DFT results

Formula, Symmetry, Case, Method, Remark, Result
F₄Ir, Fdd2, -, r2SCAN, -, volume 12.8 Å³/atom
KNaCu2Te2, P-3m1, "Bi substituting for Te, 1 in 8", r²SCAN+rVV10, "doubtful: the moment doesn't fit the electron count, so bands are partly filled on this k-mesh", net spin moment of the cell 0.555 μB; largest spin moment on one atom 0.050 μB
Co₂IrTi₃, P3̄m1, -, PBEsol, -, transverse speed of sound in a polycrystal 2.726 km/s; elastic Debye temperature 383.1 K
CoPt3, I4/mmm, "(100) surface, 5.7 Å film", WC, -, density of states within about 0.2 eV of the Fermi level 1.523 states/eV per atom; largest spin moment on one atom 2.126 μB
CrTiV₄, C2/m, "Va(Ti)×, 24-atom cell, chemical potentials of the pure elements", PET-OMat-S (machine-learned potential), doubtful, formation energy 2.21 eV
FeNbSe₂, P2₁/c, -, rVV10, -, magnetic moment 0.45 μB/atom
Ge₄NbW, C2/m, -, optB86b-vdW, -, calculated band gap 0.00 eV
HLiO, P4/nmm, "Oᵢ×, 48-atom cell, chemical potentials of the pure elements", HSE06+D3(BJ), doubtful: it includes the strain energy of another functional's geometry, formation energy 1.22 eV